{"formula": "amorphous In2O3", "case": "O atom (bonded to 4 In at 2.14 to 2.29 Å), defect-free, quenched sample 3", "xc": "HSE06 on r2SCAN geometries", "remark": "such values missed their lab check; a learned potential made the glass", "¹⁷O NMR quadrupolar coupling parameter C_Q [MHz]": -2.05}
{"formula": "non-crystalline InGaZnO4 formed by cooling at 3 kelvin per picosecond", "case": "O atom (bonded to 3 In and 1 Zn; 2.64 Å from the defect) at an O vacancy (charge +2; the missing O was bonded to 2 In and 1 Ga; nearest metals In at 2.5 Å, In at 2.6 Å, Ga at 2.6 Å, Ga at 3.2 Å and Zn at 3.2 Å)", "xc": "HSE06 on r2SCAN geometries", "remark": "such values missed their lab check; a learned potential made the glass", "¹⁷O NMR quadrupolar coupling parameter C_Q [MHz]": -4.14}